* trigonal GaBNP (P3m1, no. 156), (112̄0) slab, thickness t = 9.5 Å: r2SCAN+D4 ionization potential 5.2 eV
* Mn6ZnGeN2 (P4/mmm), Mg substituting for Zn, 1 in 4: PBEsol+DMFT largest lasting moment of a d shell in the paramagnet 3.173 μB, largest instantaneous moment of a d shell 3.414 μB
* GeSi7 (P2/c), C substituting for Ge, 1 in 4: CAM-B3LYP calculated widest gap near the Fermi level 3.706 eV, calculated gap between filled and empty levels 3.706 eV
* W (Im-3m), Zr substituting for W, 1 in 32: OFR2 density of states within about 0.4 eV of the Fermi level 0.449 states/eV per atom
* Mg5Rh6Cu (Immm), (001) surface, 13.0 Å film: WC calculated band gap 0.0 eV
* tetragonal PtYCa₂Sr (P4/mmm, no. 123): r2SCAN+D3(BJ)-ATM density of states within about 0.4 eV of the Fermi level 0.777 states/eV per atom
* orthorhombic Fe₁₀CrV₃ (Amm2, no. 38): MACE-MPA-0 (machine-learned potential) formation energy 0.0 eV/atom
* Rh3Co4 (R3m), (11-20) surface, 5.2 Å film: PBEsol surface energy 2.7 J/m2